Simulation summary

| compound | space group | system | functional | remark | result |
|---|---|---|---|---|---|
| HfCrN | P4/nmm | Mn-for-Cr substitution, 1 in every 8 substituted | DFT (LDA) | - | density of electronic states g(E) within roughly 0.4 eV on either side of the Fermi level 0.537 states/eV per atom; spin polarization near the Fermi level 0.64 %; M_tot per cell 0.165 μ_B; maximum site-projected spin moment 0.447 μ_B |
| La2Sn5 | P2/m | Hf substituting for La (12-fold site), 1 in 8 | WC | - | density of electronic states g(E) within roughly 0.4 eV on either side of the Fermi level 0.449 states/eV per atom |
| ordered KHfBr0.5Cl2.5 | Amm2 | - | DFT-PBEsol | doubtful | density of electronic states g(E) within roughly 0.4 eV on either side of the Fermi level 0.350 states/eV per atom |
| LaNiO3 | R-3c | P-for-Ni substitution, 1 in every 8 substituted | DFT-HSE06 | - | density of electronic states g(E) within roughly 0.4 eV on either side of the Fermi level 0.001 states/eV per atom; M_tot per cell 9 μ_B; maximum site-projected spin moment 1.642 μ_B |
| Hf5ZrC3N3 | P3m1 | neutral N vacancy (site 1 of 3), 36-atom cell | DFT-HSE06 | - | density of electronic states g(E) within roughly 0.4 eV on either side of the Fermi level 0.199 states/eV per atom |
| Y4ZnSe3 | I4/mmm | S-for-Se substitution (site 1 of 2), 1 in every 12 substituted | r²SCAN+D3(BJ) | - | density of electronic states g(E) within roughly 0.4 eV on either side of the Fermi level 0.431 states/eV per atom |
| HfTi3As2P2 | P3m1 | Se substituting for P (next to 6 Ti), 1 in 8 | DFT-HSE06 | - | density of electronic states g(E) within roughly 0.4 eV on either side of the Fermi level 0.271 states/eV per atom |
| PdAl2 | Fm-3m | Li-for-Al substitution, 1 in every 32 substituted | DFT-r2SCAN | doubtful | density of electronic states g(E) within roughly 0.4 eV on either side of the Fermi level 0.344 states/eV per atom |
| Ta4GaTeSe3S4 | R3m | - | DFT-PBEsol | - | density of electronic states g(E) within roughly 0.4 eV on either side of the Fermi level 0.332 states/eV per atom; G_Hill 36.40 GPa; Hill Young's modulus EH 93.66 GPa; highest Γ-point phonon frequency of the simulation cell 403.0 cm⁻¹; Poisson's ratio (Hill) 0.287; polycrystalline longitudinal elastic wave velocity vl 3.986 km/s |
| IrWO5 | Amm2 | N-for-O substitution (next to 2 W), 10% N-doped | HSE03 | - | density of electronic states g(E) within roughly 0.4 eV on either side of the Fermi level 0.160 states/eV per atom |
| MoReS3Se | Pmm2 | Bi-for-Re substitution (next to 4 S and 2 Se), 1 in every 4 substituted | HSE06+D3(BJ) | - | density of electronic states g(E) within roughly 0.4 eV on either side of the Fermi level 0.216 states/eV per atom |
| YRhBi2 | P4/nmm | neutral Rh vacancy, supercell of 32 atoms | r²SCAN+SOC | - | density of electronic states g(E) within roughly 0.4 eV on either side of the Fermi level 0.610 states/eV per atom |
| Zr6ZnSb2 | P31m | - | DFT-PBEsol | - | density of electronic states g(E) within roughly 0.4 eV on either side of the Fermi level 0.775 states/eV per atom |
| InGeGaTe3 | Fmm2 | - | r²SCAN+SOC | - | density of electronic states g(E) within roughly 0.4 eV on either side of the Fermi level 0.334 states/eV per atom |
| TiNbWAl9 | Cm | neutral Al vacancy (next to 8 Al, 3 Ti and 1 W), 36-atom cell | DFT-HSE06 | - | density of electronic states g(E) within roughly 0.4 eV on either side of the Fermi level 0.227 states/eV per atom |
| YSi3 | I4/mmm | Bi-for-Y substitution (12-fold site), 1 in every 8 substituted | DFT-PBEsol | - | density of electronic states g(E) within roughly 0.4 eV on either side of the Fermi level 0.392 states/eV per atom |
| ordered Ta1.5Nb0.5WRu | Pmm2 | neutral Ru antisite on the W site, supercell of 32 atoms | r²SCAN+SOC | doubtful: the average over energy may be far from the value at the Fermi level itself, and can even change the other way | density of electronic states g(E) within roughly 0.4 eV on either side of the Fermi level 0.516 states/eV per atom |
| GaSnBi | Cm | - | DFT-PBEsol | - | density of electronic states g(E) within roughly 0.4 eV on either side of the Fermi level 0.485 states/eV per atom |
| ZrWMo2S8 | P-6m2 | Se-for-S substitution (site 1 of 4), 1 in every 24 substituted | HSE06+D3(BJ) | doubtful: the cells may differ in a second way, such as a distortion that only some of them made, so their differences needn't come from the stated change | density of electronic states g(E) within roughly 0.4 eV on either side of the Fermi level 0.090 states/eV per atom |
| MgRhPtAl | F-43m | - | r²SCAN+SOC | - | density of electronic states g(E) within roughly 0.4 eV on either side of the Fermi level 0.371 states/eV per atom |
| WFe4Al | F-43m | Zn-for-Al substitution, 1 in every 4 substituted | DFT-PBEsol | - | density of electronic states g(E) within roughly 0.4 eV on either side of the Fermi level 1.006 states/eV per atom; spin polarization near the Fermi level -10.42 %; M_tot per cell 22.5 μ_B; maximum site-projected spin moment 1.530 μ_B |
| IrRh2Pt | P4/mmm | Au-for-Rh substitution, 1 in every 16 substituted | DFT-HSE06 | - | density of electronic states g(E) within roughly 0.4 eV on either side of the Fermi level 0.847 states/eV per atom |
| Ba3MgO | Pm-3m | - | vdW-DF3-opt1 | - | density of electronic states g(E) within roughly 0.4 eV on either side of the Fermi level 0.951 states/eV per atom |
| La4Pd3Ag | Pmm2 | Co-for-Pd substitution (site 1 of 3), 1 in every 12 substituted | r²SCAN+SOC | - | density of electronic states g(E) within roughly 0.4 eV on either side of the Fermi level 0.803 states/eV per atom |
| SrMg2PtIn | I4mm | Hg-for-In substitution, 1 in every 5 substituted | r²SCAN+SOC | - | density of electronic states g(E) within roughly 0.4 eV on either side of the Fermi level 0.489 states/eV per atom |
| Y2Sc2O | P4/mmm | Zr-for-Sc substitution (12-fold site), 1 in every 12 substituted | MS1 | - | density of electronic states g(E) within roughly 0.4 eV on either side of the Fermi level 1.019 states/eV per atom |
| Y4CNS2 | P2/m | - | OFR2 | - | density of electronic states g(E) within roughly 0.4 eV on either side of the Fermi level 0.236 states/eV per atom |
| TiNb5 | C2/m | Hf-for-Ti substitution, 1 in every 4 substituted | HSEsol | - | density of electronic states g(E) within roughly 0.4 eV on either side of the Fermi level 1.162 states/eV per atom |
| ordered Hf0.5Ti1.5Ru | Amm2 | - | DFT-r2SCAN | - | density of electronic states g(E) within roughly 0.4 eV on either side of the Fermi level 0.950 states/eV per atom; mixing enthalpy with respect to I4/mmm Hf2Ru and I4/mmm Ti2Ru 20.43 meV/atom |
| Fe2RhPd | P4/mmm | - | DFT-HSE06 | - | density of electronic states g(E) within roughly 0.4 eV on either side of the Fermi level 0.398 states/eV per atom; maximum site-projected spin moment 3.624 μ_B |
| LaYP2 | P4/mmm | Ba-for-Y substitution, 1 in every 8 substituted | vdW-DF-cx | - | density of electronic states g(E) within roughly 0.4 eV on either side of the Fermi level 0.347 states/eV per atom |
| ordered BaAg2Sb0.5As1.5 | C222 | - | DFT-HSE06 | - | density of electronic states g(E) within roughly 0.4 eV on either side of the Fermi level 0.242 states/eV per atom |